Compound & Space group & System & Functional & Remark & Result & experiment \\
\hline
ordered Mg$_{0.375}$Cd$_{0.125}$Zn$_{0.5}$O & Pm & - & DFT (PBEsol) & - & CBM effective mass 0.20 m₀ & - \\
CrO₃Ru & R3c & - & DFT (PBE) & not the ground state & magnetization M 0.0 μ_B/atom & - \\
KI & Fm-3m & at 3 GPa & r2SCAN meta-GGA & - & lattice constant a 6.723 Å; crystal density 3.629 g/cm3; mean NN distance 3.361 Å; shortest bond length from K to its first coordination sphere 3.361 Å; longest K–X distance (X = first-shell neighbor) 3.361 Å; volumetric strain -14.92 % & KI (cubic, Fm-3m) at ambient pressure: density = 3.12 g/cm³ (298 K); KI (fcc, Fm-3m) at ambient pressure: a = 7.066 Å (298 K) \\
Hg5S2Se2Te & C222 & - & DFT (PBEsol) & - & formation energy per atom -0.2 eV atom⁻¹ & - \\
GaTe & - & sheet, +0.75% uniaxial strain along a shortest lattice vector & DFT (PBEsol) & - & mean NN distance 2.551 Å; geometric thickness (center to center of the outermost atoms) 4.979 Å; shortest bond length from Ga to its first coordination sphere 2.438 Å; longest Ga–X distance (X = first-shell neighbor) 2.669 Å; in-plane strain perpendicular to the loading direction -0.175 % & - \\
TiSi & Cmmm & +0.8% strain applied along the [001] axis & PET-MAD-S 1.6 (machine-learned potential) & without LO-TO splitting & highest phonon wavenumber at q = 0 (without LO–TO splitting) 357 1/cm & - \\
As2Te2S & R3m & - & SevenNet-l3i5+D3(BJ) (machine-learned potential) & - & mean atomic volume 24 Å^3/atom & - \\
Co$_{3}$Fe & Pm$\bar{3}$m & - & optB88-vdW & doubtful & average v$_{F}$ 2.994 10⁵ m/s & - \\
Li$_{2}$BiSbS$_{4}$ & Pmma & external pressure of 1 GPa & DFT-LDA & - & calculated band gap 0.0 eV & - \\
MoCSi & I4mm & +1.6% biaxial strain in the (001) plane & DFT (PBE) & - & mean atomic volume 13 Å^3/atom & - \\
CaMnO2 & I41/amd & - & DFT-LDA & - & calculated lowest direct band-gap energy E$_{dir}$ 1.106 eV & - \\
SrCd$_{2}$Ge$_{2}$ & I4/mmm & keeping the SrZn$_{2}$Ge$_{2}$ lattice & DFT (PBEsol) & - & calculated band gap 0.0 eV & - \\